Computed values

* Os3Mn2Si (Immm), NSP calculation: DFT-r2SCAN ρ 15.59 g cm⁻³, cohesive energy of the solid 5.68 eV per atom, D(EF) 1.503 per eV per atom
* Zr2ScKO2N2 (R-3m): DFT-r2SCAN formation energy per atom -2.39 eV per atom
* Li3Ti3V5Co8Si8 (Pmm2): DFT-r2SCAN bulk modulus 188 GPa
* FeMgO2 (I4_1/amd): DFT-r2SCAN shear modulus G 86 GPa, modulus of elasticity in tension 222 GPa
* Al3Be12Mg12Si22P47 (P1), NSP calculation: LAK formation energy per atom -0.42 eV per atom
* RhInNi2O6 (R3): DFT-r2SCAN shear modulus G 68 GPa, modulus of elasticity in tension 184 GPa
* Nb8NaC6As4 (P2/m): DFT-r2SCAN net spin moment 0.00 μB per atom
* ZnBeCo2 (P4/mmm): DFT-r2SCAN shear modulus G 85 GPa, modulus of elasticity in tension 217 GPa
* MgCaTe2 (I-42d): DFT-HSE06 cell volume per atom 38.8 Å3/atom
* Ir2CaO4 (Fd-3m): DFT-r2SCAN bulk modulus 177 GPa
* Au4Pt2Ti12C9 (P-3m1): DFT-r2SCAN shear modulus G 101 GPa, modulus of elasticity in tension 258 GPa
* chalcopyrite GaAgSe2: DFT-r2SCAN ρ 5.60 g cm⁻³, energy above the convex hull of competing phases -39 meV/atom, cohesive energy of the solid 3.23 eV per atom; vs measured: density 5.84 g/cm³ (chalcopyrite, X-ray), cohesive energy 3.651 eV per atom (mass spectrometry)